{"compound": "ScAgCu2F8", "space_group": "I-4", "system": "+2.4% biaxial strain in the (001) plane", "method": "GGA-PBEsol", "volume [Å3/atom]": 12.3}
{"compound": "Pd2Pt6Ga", "space_group": "Imm2", "method": "GGA-PBEsol", "volume [Å3/atom]": 14.7}
{"compound": "Sn4Ge10SiC", "space_group": "P1", "system": "-1.5% (001) biaxial strain", "method": "PET-OMAD-S (machine-learned potential)", "volume [Å3/atom]": 23.1}
{"compound": "MoAl2", "space_group": "P6422", "method": "MACE-MPA-0 (machine-learned potential)", "volume [Å3/atom]": 15.3}
{"compound": "Ba8Sn3GeP8", "space_group": "P1", "system": "-2.4% (001) biaxial strain", "method": "r²SCAN", "volume [Å3/atom]": 30.6}
{"compound": "UIr6Ge6", "space_group": "P6/mmm", "method": "r²SCAN", "remark": "not the ground state", "volume [Å3/atom]": 16.1}
{"compound": "TiW2CrCo8", "space_group": "P3m1", "method": "MACE-MPA-0 (machine-learned potential)", "volume [Å3/atom]": 12.0}
{"compound": "MgMn2PbO6", "space_group": "R3", "method": "r²SCAN", "volume [Å3/atom]": 10.6}
{"compound": "Ti3Co2PtSi3", "space_group": "Cm", "method": "r²SCAN", "volume [Å3/atom]": 14.7}
{"compound": "SrCu2SiTe4", "space_group": "I222", "method": "r²SCAN", "volume [Å3/atom]": 29.7}
{"compound": "ScAl2Ga2N5", "space_group": "Imm2", "method": "GGA-PBEsol", "volume [Å3/atom]": 11.5}
{"compound": "InAl2As3", "space_group": "Imm2", "method": "GFN1-xTB (tight binding)", "volume [Å3/atom]": 22.8}